Simulation summary

At the mBEEF level, LiSb3O8 (space group C2/m) (remark: doubtful: it relaxed to a cell whose proportions differ from the given one's by over 8%) shows a hole mass (harmonic mean over directions) of 2.561 m_e.
At the HLE16 level, the cesium thallium chloride Cs2TlCl5 (space group I4mm) (uniaxial strain ε = +1.5% along [110]) (remark: doubtful) shows a hole mass (harmonic mean over directions) of 3.584 m_e.
According to MS1, KCsTeSe (space group P3m1) has a hole mass (harmonic mean over directions) of 2.127 m_e.
According to r2SCAN+D3(BJ), LaFCl2 (space group R3m) (under 4 GPa) has a hole mass (harmonic mean over directions) of 0.908 m_e.